Calculated properties

Q: What does HSE06 give for ordered Mg0.2Cd0.8Se0.4Te0.6 [Cm]?
A: The E_form is -0.8 eV per atom.

Q: What does WC give for Sn4SiCGe4 [P1] (remark: doubtful: it includes the strain energy of another functional's geometry)?
A: The E_form is 0.2 eV per atom.

Q: What does PET-OMat-S (machine-learned potential) give for LiCa2Y3S6 [C2/m]?
A: The E_form is -2.0 eV per atom.

Q: What does r2SCAN-L give for Sc4C3 [I-43d] (remark: doubtful: it includes the strain energy of another functional's geometry)?
A: The E_form is -0.7 eV per atom.

Task: estimate the BEEF-vdW result for NiCu3 [Pmmn] (remark: doubtful: it includes the strain energy of another functional's geometry).
Answer: E_form 0.0 eV per atom

Task: estimate the rMS-RPBEl result for ScHfTe4 [P2/m] (remark: doubtful: it includes the strain energy of another functional's geometry).
Answer: E_form -0.9 eV per atom

Task: estimate the PBEsol result for YCoIr4 [Cmmm].
Answer: E_form -0.2 eV per atom

Task: estimate the r2SCAN result for Zr3CuAl3Si2 [P-62m].
Answer: E_form -0.7 eV per atom